- aluminum (111) surface, bare before adsorption, with 10.9 × 10¹⁴ N atoms/cm² adsorbed, reaction N(g) → N(surface), 0.83 nm² slab cell: r2SCAN+rVV10 (remark: this method missed its lab check; a rebuilt layer, which a real surface needn't reach) cumulative average reaction energy up to this coverage, starting from zero -6.84 eV
- MgO, Pt interstitial (Pt_{i}), atoms exchanged with reservoirs of the pure elements: HSE (remark: a lower state may be missing; the guest may have taken a host atom's site; a hybrid suits this metal reservoir poorly; not checked against measurements) energy of formation for net charge +4 with the electron chemical potential at the VBM 3.40 eV
- Cu (space group Fm-3m), tensile loading in the [100] direction, uniaxial stress state: r²SCAN true tensile stress at 1% strain 0.87 GPa, true tensile stress at 2.5% strain 2.30 GPa, true tensile stress at 5% strain 4.92 GPa, true tensile stress at 7.5% strain 7.72 GPa
- surface-bound WO2I on silicon-terminated tetragonal WSi2(112): RPBE//rev-vdW-DF2 (remark: the same calculation in rev-vdW-DF2 missed its lab check) Ead (negative = bound) -3.70 eV, formation energy ΔEf with respect to solid tungsten and gaseous HI, H2O and H2 -2.36 eV